First-principles data

1. Li2NaP2Y (P-3m1, No. 164): hybrid DFT (HSE06) calculated band gap 1.06 eV
2. O8ScSi2Ta (I-4m2, No. 119): evGW0@PBEsol calculated band gap 5.97 eV
3. MgSi2YZn (Pmmm, No. 47): HSE12 calculated band gap 0.00 eV
4. ordered PbSe0.2Te0.8 (C2/m, No. 12), (010) biaxial strain, ε∥ = +3%, ε⊥ = 0: hybrid DFT (HSE06) calculated band gap 1.07 eV
5. AcCsSeTe (R3m, No. 160): HSEsol calculated band gap 2.67 eV
6. LiGaSnS4 (I-4): DFT (r2SCAN) calculated band gap 2.75 eV
7. F6LiRu (P312, No. 149), (0001)-plane biaxial strain: +1.2%: MS2 calculated band gap 1.68 eV
8. MgZnSi2Sb3P (P1), +1.6% uniaxial strain along [001], other dimensions held: DD-r²SCANH calculated band gap 1.26 eV